Within rev-vdW-DF2, adsorbed RhH(CO)$_4$ on Rh(111) with preadsorbed CO at 7.9 per nm² (simulation cell of 1.01 nm² in the surface plane) (remark: this method missed its lab check on clean surfaces; a bond is so stretched that an adsorbate may be little more than its pieces; a ligand is bound by another atom than usual; a pose with a barely broken bond is lower; an adsorbed state may be short-lived; it may split as it lands) is found to have a change in E$_{ads}$ with respect to the pristine surface (positive = less strongly bound) of 1.16 eV. Within HSE06, $\mathrm{Cd_{Ti}}$ in antiferrodistortive strontium titanate (overall spin moment 1 μB when the defect charge is -1, 0 μB when it is -2) (remark: one charge is never the lowest (negative U); depends on the cell's size; the host itself traps this carrier about as well; may include a distortion of the host itself) is found to have a (2−/−) thermodynamic transition level above the valence band edge of 0.46 eV and a (2−/−) thermodynamic transition level below the conduction band edge of 2.89 eV. Within r2SCAN+rVV10, the etch step (*Ge)GeF3 + *Ge-F → *Ge + *Ge + GeF4(g) (GeF4 leaving, with a neighbour's F; once the site has reacted with 2 F2) on Ge(110):F (1 F per top Ge) (periodic slab with a lateral area of 1.36 nm²) (remark: may include the relief of strain in an etched pit; other bonds change too) is found to have a change in outward dipole moment per cell after the reaction step and removal of any gaseous product, relative to the surface before the step of 0.24 e Å. A Zn atom (bonded to 4 O; 3.37 Å from the defect) at interstitial H (charge -1; as a hydroxyl; nearest metals Zn at 2.5 Å, Zn at 2.6 Å, In at 2.8 Å, Ga at 3.0 Å and In at 3.2 Å) in In-Ga-Zn oxide (amorphous, 2:1:3 metal atomic ratio) was studied in r2SCAN (remark: not checked against measurements; a learned potential made the glass; it may ionize in a larger cell; metals trap two of the electrons, and in HSE06 such forms are almost never as stable as charge +1; includes a lasting rearrangement of the glass; without the cell's charged background, about 0.2 eV higher per unit of positive charge; with the core hole its sign may differ), where its initial-state Zn 1s core-level binding energy shift relative to the Zn average in the defect-free film equals -0.40 eV and its Zn 1s binding energy shift in the initial-state approximation, relative to the same atom without the defect equals -0.47 eV. Within BEEF-vdW on rescaled rev-vdW-DF2 geometries, O out-diffusion at the Si-terminated tetragonal MoSi$_2$(112) surface (9.7 O/nm² adlayer (8/cell), weakest-bound atom, 2.15–4.3 Å deep → subsurface ≤ 2.15 Å deep, most stable site of each range, rest on the surface) (remark: not checked against measurements; the layer reconstructs the surface, and other reconstructions may be lower; a lower minimum on the inner side makes the barrier from there higher; not the effective barrier, as the route passes a lower minimum that would trap the atom) is found to have a transition-state energy relative to the initial state, excluding zero-point energy of 0.55 eV. Within r2SCAN, the 16 O atoms (those within 4 Å of the defect) at an O vacancy holding one H (charge -1; as H on metal; the missing O was bonded to 3 Ga and 1 Zn; nearest metals Ga at 1.5 Å, Ga at 1.8 Å, Zn at 2.2 Å, Ga at 2.4 Å and Zn at 3.4 Å) in amorphous In-Ga-Zn oxide (In:Ga:Zn = 1:4:1) (remark: not checked against measurements; a learned potential made the glass; it may ionize in a larger cell; metals trap two of the electrons, and in HSE06 such forms are almost never as stable as charge +1; without the cell's charged background, about 0.2 eV higher per unit of positive charge) is found to have a mean initial-state ΔE$_B$(O 1s) relative to the same atoms with no defect of -0.15 eV. Within TASK, an Al vacancy in the interfacial region of pseudomorphic Al$_{0.25}$Ga$_{0.75}$N on GaN(0001) (6.1 Å into the Al$_{0.25}$Ga$_{0.75}$N from interface 2, the N-face (000$\bar{1}$) of GaN against Al$_{0.25}$Ga$_{0.75}$N, site bonded to 4 N) (remark: one site in one model; not converged with the cell's size; the same calculation in HSE06 missed its lab check) is found to have an effective correlation energy U for defect charge q = -2 of 0.35 eV. Vacancy-mediated migration of Nb in ruthenium monosilicide [Pm$\bar{3}$m, no. 221] (substituting for Si, as a complex with a vacant Si site) was studied in RPBE on r2SCAN geometries (remark: not checked against measurements; activation energies built on it missed their lab check), where its migration energy for three-dimensional diffusion equals 3.74 eV and its highest transition-state energy among the impurity hops, referenced to the ground-state impurity–vacancy complex equals 3.74 eV. Within transition-state theory with Eckart tunneling on PBE0-D3(BJ)//ωB97X-D3(BJ), the gas-phase protolysis Ni(CH2CHCH2)Cp + CH3CH2OH → Ni(CH3CH2O)Cp + CH3CHCH2 (remark: the same calculation in ωB97M-V missed its lab check on rates; needs a change of spin, so may be far slower; another path, which needs no crossing of spins, may set the rate) is found to have a log10 k$_{HPL}$ (triplet pathway, T = 100 °C, k in cm³/molecule/s) of -20.1, a log10 k$_{HPL}$ (triplet pathway, T = 200 °C, k in cm³/molecule/s) of -18.9, a log10 k$_{HPL}$ (triplet pathway, T = 300 °C, k in cm³/molecule/s) of -18.1 and a log10 k$_{HPL}$ (triplet pathway, T = 400 °C, k in cm³/molecule/s) of -17.5. wurtzite ZnO:Ge with 2.08% cation-site substitution and 2.08% of cation sites vacant for charge compensation (zero stress, one Zn$_{46}$GeO$_{48}$ special quasirandom structure (SQS)) was studied in PBEsol (remark: not checked against measurements), where its electromechanical coupling coefficient k_t² equals 6.9 %. Within r2SCAN, an In atom (bonded to 4 O; 2.73 Å from the defect) at an O vacancy holding two H (charge +2; as one H on metal and a hydroxyl; the missing O was bonded to 3 In and 1 Ga; nearest metals Ga at 2.0 Å, In at 2.1 Å, In at 2.2 Å, In at 2.4 Å and In at 3.6 Å) in In-Ga-O in the amorphous phase (In:Ga at. ratio 3:1) (remark: such values missed their lab check, which had only other elements; a learned potential made the glass) is found to have a ¹¹⁵In NMR quadrupolar coupling parameter C_Q of 194 MHz and a quadrupolar asymmetry of 0.89. The reaction N-H* + Ge(OMe)4 → N-Ge(OMe)3* + MeOH (first ligand exchange) on (0001) face of β-Si$_3$N$_4$ bearing 6.0 NH$_2$ and 6.0 NH per 100 Å² (periodic cell with a 1.50 nm² cross section) was studied in HSE06-D3(BJ)//r2SCAN+rVV10 (remark: not checked against measurements), where its adsorption energy prior to reaction (negative values indicate binding) equals -0.78 eV, its net energy change from isolated reactants to isolated products equals -0.53 eV, its overall reaction energy at the most favourable site found (isolated reactants → isolated products) equals -0.61 eV, its reaction energy from isolated reactants to adsorbed products (before desorption) equals -0.78 eV and its energy cost of releasing the product molecule from the surface into the gas phase equals 0.25 eV. Within PBEsol on HSE06 geometries, the ($\mathrm{Fe_{Ga}}$–$\mathrm{Be_{Ga}}$) defect complex in hexagonal gallium nitride (-1 charge state, S = 5/2, symmetry close to C1) is found to have a N↑ − N↓ summed over all Be atoms of 0.02 electrons, a N↑ − N↓ summed over all Fe atoms of 3.83 electrons, a N↑ − N↓ summed over all Ga atoms of 0.17 electrons and a N↑ − N↓ summed over all N atoms of 0.98 electrons. A random distribution of S on the Si sublattice of cobalt disilicide [Fm$\bar{3}$m, no. 225] (2.9 defects per 100 lattice sites, i.e. 4% of the Si sublattice, static lattice, directionally averaged) was studied in LDA + Kubo-Greenwood on PBEsol geometries, where its electrical resistivity in the T → 0 limit equals 11.5 μΩ cm and its residual electrical resistivity normalized by defect concentration equals 4.0 μΩ cm per % of sites. the reaction AlH3(N(CH3)3)* → AlH2(N(CH3)3)* + H* on Al-terminated D023-ZrAl3(110) was studied in optB88-vdW//rev-vdW-DF2 (remark: this method puts whole depositions too far uphill), where its reaction energy at infinite separation of the adsorbed species equals -0.06 eV. Within r2SCAN, an O atom (bonded to 1 Ga and 3 Zn; 2.89 Å from the defect) at an O vacancy (charge +2; the missing O was bonded to 1 Ga and 3 Zn; nearest metals Zn at 2.3 Å, Zn at 2.8 Å, Zn at 3.3 Å, Zn at 3.3 Å and Zn at 3.6 Å) in Ga-Zn-O in the amorphous phase (Ga:Zn at. ratio 1:2) (remark: not checked against measurements; a learned potential made the glass; includes a lasting rearrangement of the glass; without the cell's charged background, about 0.2 eV higher per unit of positive charge; with the core hole its sign may differ) is found to have an initial-state O 1s core-level binding energy shift relative to the O average in the defect-free film of -0.09 eV and an O 1s binding energy shift in the initial-state approximation, relative to the same atom without the defect of 0.32 eV. One impact of a neutral 25 eV Ar atom on bare TiN(100) slab (at normal incidence onto a 0 K slab, trajectory passing 1.08 Å from N at the top and 1.12 Å from Ti 0.2 Å lower, depths measured from the host's highest atom, positive downward, negative above) was studied in r2SCAN molecular dynamics (remark: one trajectory, not a mean), where its lattice kinetic energy of the slab at time 1.2 fs equals 0.00 eV, its lattice kinetic energy of the slab at time 7.1 fs equals 0.00 eV, its lattice kinetic energy of the slab at time 13 fs equals 0.00 eV, its lattice kinetic energy of the slab at time 19 fs equals 0.05 eV, its lattice kinetic energy of the slab at time 25.5 fs equals 1.02 eV and its lattice kinetic energy of the slab at time 30.4 fs equals 4.30 eV. Within r2SCAN+rVV10, the band of the bend of SiH bonded to Ge and two Si (2 modes per cell) at the reacting site after the step SiH2Cl2(g) → SiH2Cl* + Cl* (at two bonded surface atoms (bare Si and bare Ge)) on otherwise H-terminated Si(110) (lateral cell size 1.3 nm²) (remark: the product may have lower forms) is found to have an ω$_{harm}$ (intensity-weighted mean) of 628 cm^-1 and a harmonic wavenumber after deuteration (H → D) of 470 cm^-1. Within transition-state theory with Eckart tunneling on CCSD(T)//ωB97X-D3(BJ), the reaction of SnCl$_2$ with Si$_2$Cl$_6$ to form Sn(SiCl$_3$)Cl and SiCl$_4$ in the gas phase (remark: not checked against measurements; its basis overbinds saddles with such heavy atoms, so the barrier is probably too low) is found to have a log10 k at 100 °C (high-pressure limit, k in cm³ molecule⁻¹ s⁻¹) of -34.8, a log10 k at 200 °C (high-pressure limit, k in cm³ molecule⁻¹ s⁻¹) of -30.7, a log10 k at 300 °C (high-pressure limit, k in cm³ molecule⁻¹ s⁻¹) of -28.0 and a log10 k at 400 °C (high-pressure limit, k in cm³ molecule⁻¹ s⁻¹) of -26.1. CH$_3$CH(CH$_3$)OH* dissociation to CH$_3$C(CH$_3$)OH* + H* on CO/Ir(111) with 7.8 CO species/nm² (simulation cell of 1.03 nm² in the surface plane) was studied in harmonic transition-state theory on r2SCAN+rVV10//rev-vdW-DF2 (remark: the same calculation in rev-vdW-DF2 missed its lab check on clean surfaces' barriers; the barrier may be too high, as the path starts above the reactants' lowest state; the layer rearranges into a higher form than its reference, and a lower one may exist; the barrier may be too low, as DFT didn't follow the whole path; any barrier to entering the layer is left out; may be too fast, as any rise to the separated fragments isn't counted), where its log10(reaction probability per collision from the gas) at 300 °C, site blocking by the layer ignored equals -3.4. Within rev-vdW-DF2, SiFCH3* dissociation to SiCH3* + F* on the Ti5Si3(0001) surface exposing both Si and Ti (remark: the program warned about an electronic state; the barrier may be too low, as DFT didn't follow the whole path) is found to have a Si-F bond length in the transition state (breaking bond) of 2.28 Å, an imaginary frequency of the transition state (magnitude, rigid slab) of 140 cm^-1, a total net Bader charge of the adsorbed species in the TS geometry of -1.05 e and a ΔZPE‡ (forward) of -0.02 eV. Within r2SCAN ΔSCF, the ($\mathrm{La_{Hf}}$–$\mathrm{C_{O}}$) defect complex in monoclinic hafnium oxide [P2$_1$/c, no. 14] (charge -1, on the O site with 4 Hf at 2.14 to 2.25 Å, atom: C with 1 O at 1.58 Å, 3 Hf at 2.09 to 2.34 Å and 1 La at 2.45 Å, part of the defect) (remark: such values missed their lab check) is found to have a C 1s binding energy minus that of interstitial carbon in charge state +4 of -9.68 eV, an initial-state C 1s binding-energy shift with respect to the C interstitial with charge +4 of -8.49 eV and a final-state contribution to the C 1s core-level shift relative to interstitial C in charge state +4 of -1.19 eV. The recoil ejection of InF from the surface of F-for-OH exchanged (3.4 nm⁻²) reconstructed amorphous InGaZnO$_4$ with OH (8.959 eV recoil of InF as a whole along the outward surface normal, 4 In-O and 1 In-F bonds to the surface, In 1.99 Å below the highest atom, 1.16 nm² cell, 0 K, single trajectory, departing fragment = kicked atoms plus any ligands still attached, minus any atoms that broke away) was studied in r2SCAN molecular dynamics (remark: may be off, as the trajectory didn't conserve energy well; a learned potential made the glass), where its F$_{max}$, restoring force on the departing fragment equals 3.52 eV/Å and its rise of the departing fragment at the peak restoring force equals 0.62 Å. $\mathrm{Te_{C}}$ in cubic diamond (carbon) (charge state +1, 1 unpaired electron, free-carrier scattering neglected, defect concentration 1 × 10²⁰ cm⁻³) was studied in PBEsol (partly with r2SCAN force constants) + T-matrix and Boltzmann transport (remark: the same calculation in r2SCAN missed its lab check on dopants that give free carriers; leaves out scattering by the defect's spin or reorientation; from a small supercell, whose images affect the defect strongly), where its average inverse relaxation time for phonon-defect scattering at 4 THz equals 300 ns⁻¹, its average inverse relaxation time for phonon-defect scattering at 6 THz equals 390 ns⁻¹, its average inverse relaxation time for phonon-defect scattering at 8 THz equals 120 ns⁻¹, its average inverse relaxation time for phonon-defect scattering at 12 THz equals 120 ns⁻¹, its average inverse relaxation time for phonon-defect scattering at 16 THz equals 160 ns⁻¹ and its average inverse relaxation time for phonon-defect scattering at 24 THz equals 140 ns⁻¹. Within rev-vdW-DF2, an ordered monolayer of the phosphonic acid C6H7O3P (R-PO(OH)2 → RPO3* + H2, R = phenyl) on adsorbate-free Ni(111) surface (remark: not checked against measurements; a small difference, which magnifies errors) is found to have a ΔE per added molecule (3.21 → 3.85 molecules/nm², ΔE < 0 favorable) of -1.7 eV and a ΔE per added molecule (3.85 → 4.81 molecules/nm², ΔE < 0 favorable) of -0.9 eV. The reaction H* + H* → H2(g) (recombinative desorption) at neighbouring atoms of two dimers in one row (Ge-H and Si-H) on H-covered Ge(001)-2×1 (2.56 nm² slab cell) was studied in HSE06-D3(BJ)//r2SCAN+rVV10 with a ωB97M-V cluster correction (remark: r2SCAN+rVV10 missed its lab check on barriers), where its forward reaction barrier, E$_a$,fwd equals 2.51 eV and its E$_a$,overall incl. desorption (largest energy increase from any state to a later one) equals 2.51 eV. interstitial B diffusion along the (101) twin boundary in MnP-type NiSi was studied in RPBE (remark: not checked against measurements), where its defect segregation energy, E$_{seg}$, from the NiSi bulk to the boundary (negative for attraction) equals -1.91 eV. Within LDA, polar orthorhombic (Pca21) Hf$_{0.5}$Zr$_{0.5}$O$_2$ with Sc on 12.5% of the cation sites and compensating vacancies on 3.12% of the O sites (epitaxial constraint: polar phase (001), biaxial strain 0%, orientation of lowest energy for this phase, 1 SQS, Hf$_{14}$Zr$_{14}$Sc$_4$O$_{62}$) (remark: not checked against measurements) is found to have a minimum pseudocubic lattice parameter of 5.006 Å, a pseudocubic lattice parameter b$_{pc}$, with a$_{pc}$ ≤ b$_{pc}$ ≤ c$_{pc}$ of 5.033 Å and a largest pseudocubic lattice parameter of 5.142 Å. Within r2SCAN+rVV10 with HSE06 band edges + a polaron self-interaction correction, $\mathrm{Sr_{Mg}}$ in MgSe$_2$Zn [P$\bar{4}$m2, no. 115] (atomically ordered alloy) is found to have a ZPL energy for electron capture by the +1 charge state of 2.76 eV, a relaxation energy for electron capture in charge state +1 of 0.52 eV, a mean phonon energy of the q → q − 1 electron-capture transition with q = +1 of 22 meV, a lower-bound estimate of the Huang–Rhys parameter S for electron trapping in charge state +1 of 23.5, a classical nonradiative multiphonon (NMP) barrier for electron capture in charge state +1 of 2.38 eV and a FWHM at 300 K of the luminescence from electron capture by a centre of charge +1 of 0.40 eV. The recoil ejection of Si(OH)2 from the surface of amorphous SiO$_2$ with surface densities of 2.1 OSi(CH3)3 per nm² and 2.1 OH per nm² (Si(OH)$_2$ with 2 Si-O bonds to the surface given a translational kick straight out along the normal, its Si starting 4.83 Å under the highest atom, in a 1.45 nm² cell at 0 K) was studied in RPBE on r2SCAN geometries (remark: not checked against measurements; a learned potential made the glass), where its energy to remove a neutral Si(OH)$_2$ fragment to infinity without any relaxation equals 9.26 eV. the reaction Rh(PF3)* → Rh* + PF3* on Si-terminated MnP-type RhSi(011) (axes b < a < c) precovered with 15.2 Si per nm² (simulation cell of 1.58 nm² in the surface plane) was studied in optB88-vdW//rev-vdW-DF2 (remark: this method puts whole depositions too far uphill), where its reaction energy at infinite separation of the adsorbed species equals 1.42 eV. F on O's site next to Ge on La's site in hexagonal La2O3 [P-3m1] (charge +1, spin 1/2, on the O site with 6 La at a mean 2.73 Å, about Cs symmetry, nucleus: O with 1 Ge at 1.93 Å and 3 La at 2.50 to 2.58 Å, 1.93 Å from the atom with the most spin) was studied in PBEsol on HSE06 geometries (remark: this charge is never the stable one), where its ¹⁷O A$_{iso}$ equals -91.8 MHz, its ¹⁷O anisotropic hfi parameter (A∥ − a)/2 equals -18.2 MHz, its oxygen-17 quadrupole coupling constant (QCC) equals -4.44 MHz and its atomic spin population (Voronoi partitioning) equals 0.135 electrons.